We ran r²SCAN on vacancy-compensated Ca-doped HfO2 (monoclinic, P21/c) with 6.25% Ca on cation sites and 3.12% vacancies on O sites (Hf30Ca2O62 SQS supercell, one configuration, matched to the polar phase's (111) plane at +2% biaxial strain, own lowest-energy orientation) (remark: not checked against measurements) and found that its energy relative to the polar Pca21 film is -1.2 meV per formula unit.

When Sc-doped polar orthorhombic HfO2 (Pca2₁) with Sc on 6.25% of cation sites and charge-compensating vacancies on 1.56% of O sites (Hf30Sc2O63 SQS supercell, one configuration, matched to the polar phase's (001) plane at +3% biaxial strain, own lowest-energy orientation) is calculated with LDA (remark: not checked against measurements), the energy relative to the polar Pca21 film is -24.5 meV per formula unit.

We ran HSE06 on r²SCAN+rVV10 geometries on vacancy-compensated La-doped ZrO2 (monoclinic, P21/c) with 6.25% La on cation sites and 1.56% vacancies on O sites (Zr30La2O63 SQS supercell, one configuration, matched to the polar phase's (111) plane at +1% biaxial strain, own lowest-energy orientation) (remark: not checked against measurements) and found that its energy relative to the polar Pca21 film is 30.7 meV per formula unit.